Calculated properties

With r2SCAN+rVV10 shifted to the HSE06 gap, we obtain for C20H34N2NiO4P2S4 (#2) a static refractive index n(0) of 1.74, a high-frequency dielectric constant of 3.02, a real part of the complex refractive index at 589 nm of 1.78, a long-wavelength birefringence of 0.124, a birefringence at a wavelength of 589 nm of 0.133 and a reciprocal dispersive power of 28. With r²SCAN, we obtain for LaRh2GeBi (#129) a G-modulus of 36.4 GPa, a Young's modulus E of 99.0 GPa, a Poisson coefficient of 0.36, a density ρ of 9.89 g/cm3, a B of 118 GPa and a universal anisotropy of 0.57. With r²SCAN, we obtain for Ca4InSn3 (#25) a N(EF) of 0.23 per eV per atom. With r²SCAN, we obtain for HfPd6Au2 (C2/m) a V/N of 15.9 Å^3/atom. With r²SCAN, we obtain for TiVIr6 (#123) an interband ε2 at 0.5 eV of 40, an interband ε2 at 0.75 eV of 36, an interband ε2 at 1 eV of 39, an interband ε2 at 1.25 eV of 52, an interband ε2 at 1.5 eV of 47 and an interband ε2 at 2 eV of 47. With r²SCAN, we obtain for SrCuZn(PO4)2 (#2) an electron m* at 11° relative to [110] of 13 m_0 and a me* (16° from c*) of 50 m_0. Calculations on RbNpV2O8 (C2/m) with r2SCAN shifted to the HSE06 gap yield a refractive index n for 589 nm light polarised at 46° to the c axis of 1.90, a n (E ∥ b, λ = 589 nm) of 1.92 and a principal refractive index at 589 nm (42° from a) of 1.93. With r2SCAN+U, we obtain for AcNiReO6 (P312) an electron mass m* in the basal (ab) plane of 1.0 m_0 and an electron effective mass along c of 1.3 m_0. With r²SCAN, we obtain for V4SbSe8 (#119) a magnetization of 0.31 T and an electron spin polarisation at εF of 58 %. Calculations on wurtzstannite CZTS with r²SCAN yield an elastic tensor component C11 of 123 GPa, an elastic tensor component C12 of 57.6 GPa, an elastic tensor component C13 of 44.6 GPa, an elastic tensor component C22 of 119 GPa, an elastic tensor component C23 of 45.9 GPa and an elastic tensor component C33 of 151 GPa. Calculations on FrSc(SeO4)2 (#147) with r²SCAN yield a m* of holes parallel to the (001) plane of 12 m_0 and a mh* (∥ c) of 5.1 m_0. With r²SCAN, we obtain for CuPt3O6 (#65) a net spin moment of 0.09 μB per atom. With r²SCAN, we obtain for HfNb8 (C2/m) a hyperbolic spectral bandwidth Δ(ħω) of 0.00 eV and a mean interband ε″ (800–2500 nm) of 45. With r²SCAN, we obtain for Y4TiCo5 (#123) a magnetization of 0.16 T and an electron spin polarisation at εF of 23 %. With r2SCAN+rVV10, we obtain for C12H10N4 (#14) a G-modulus of 5.5 GPa, a Young's modulus E of 14.6 GPa, a Poisson coefficient of 0.32, a density ρ of 1.40 g/cm3, a B of 11.8 GPa and a universal anisotropy of 3.1. Calculations on BaAg2AsTe4 (#23) with r2SCAN+rVV10 yield a position of the reflectivity dip of 490 nm and a reflectivity at the bottom of the spectral dip of 28 %. With r2SCAN+rVV10, we obtain for C10H10N6 (#2) a theoretical band gap Eg of 4.61 eV. Calculations on BaCu2InS4 (#121) with r²SCAN yield a net spin moment of 0.07 μB per atom. With r²SCAN, we obtain for Ca2YPt (P4mm) a worst-axis resistivity scaling figure of merit ρ0 × λ of 20.7 ×10⁻¹⁶ Ω m². With r²SCAN, we obtain for RbMgPdF6 (#74) a me*[100] of 49 m_0. With r²SCAN, we obtain for Sr2Pt3Sn4Ge (#115) a V/N of 23.7 Å^3/atom. With r2SCAN+U, we obtain for BaMgNiF7 (#14) a V/N of 12.6 Å^3/atom. Calculations on LiLaEuS3 (C2/m) with r²SCAN yield a V/N of 23.9 Å^3/atom. Calculations on Zr2CuAuIn2 (#6) with r²SCAN yield a first-neighbor distance r(Cu–In) of 2.66 Å, a first-neighbor distance r(Zr–Cu) of 2.67 Å, a first-neighbor distance r(Au–In) of 2.76 Å and a first-neighbor distance r(Zr–Au) of 2.76 Å. With r²SCAN, we obtain for CuAsTe (#12) a density ρ of 6.05 g/cm3. Calculations on Mn2NiIr (#119) with r²SCAN yield a L* value of 83, an a* value of 2, a color parameter b* of 1 and a chroma C* of 2. With r²SCAN, we obtain for EuGdAlO4 (I4mm) a net spin moment of 0.00 μB per atom. With r²SCAN, we obtain for CaY5Zn6 (#65) a reflectance at a wavelength of 450 nm of 48 %, a reflectance at a wavelength of 550 nm of 49 %, a reflectance at a wavelength of 633 nm of 49 % and a reflectance at a wavelength of 650 nm of 49 %. With r2SCAN with spin–orbit coupling, we obtain for Ba2V4Te3O18 (#15) a spin-orbit-induced spin splitting in the valence band of 0.00 meV, a valence-band spin-splitting coefficient α of 0.00 eV Å, a spin splitting of the conduction band of 0.00 meV and a conduction band spin splitting parameter αc of 0.00 eV Å. Calculations on Ba2ThMoO6 (#87) with r2SCAN+U shifted to the HSE06 gap yield a refractive index perpendicular to the c axis at 589 nm of 2.25 and a c-axis refractive index at 589 nm of 2.23. Calculations on Ba2CaO2F2 (#139) with r²SCAN yield an electron band mass of 0.52 m_0. Calculations on La4BiAs2Se (#10) with r2SCAN+rVV10 yield a reflectance at a wavelength of 450 nm of 34 %, a reflectance at a wavelength of 550 nm of 32 %, a reflectance at a wavelength of 633 nm of 31 % and a reflectance at a wavelength of 650 nm of 32 %.